Computed values

| Crystal | Symmetry | Case | Theory | Remark | Cleavage energy [J m⁻²] |
|---|---|---|---|---|---|
| ordered Bi$_{2}$S$_{1.5}$Te$_{1.5}$ | C2/m | 2D sheet, 2 ML | PBE+D3(BJ) | - | 0.36 |
| CuScAsCl | R3m | 2D sheet, layer count 1 | DFT (LDA) | - | 0.22 |
| SnSSe | P$\bar{3}$m1 | 2D sheet, layer count 1 | PBE+D3(BJ) | - | 0.34 |
| 3R-molybdenum disulfide | R3m | 2D sheet, 4 ML | PBE+D3(BJ) | - | 0.56 |
| SnBi2Se2Te2 | R3m | sheet, 2 layers | rev-vdW-DF2 | - | 0.55 |
| zirconium oxysulfide (ZrOS) | P3m1 | 2D sheet, layer count 1 | rev-vdW-DF2 | - | 0.44 |
| NbSSe | R3m | sheet, 1 layer | PBE+D3(BJ) | - | 0.58 |
| W4SSe7 | Cm | sheet, 2 layers | SevenNet-l3i5+D3(BJ) (machine-learned potential) | - | 0.59 |
| 1T-platinum diselenide | P$\bar{3}$m1 | 2D sheet, 2 ML | PBE+D3(BJ) | - | 0.71 |
| Sb2SeTe2 | R3m | sheet, 3 layers | PBE+D3(BJ) | - | 0.52 |
| GaS | P-6m2 | sheet, 2 layers | PET-MAD-S 1.6+D3(BJ) (machine-learned potential) | - | 0.31 |
| SnGeSeTe | Pm | 2D sheet, 2 ML | rev-vdW-DF2 | doubtful | 0.52 |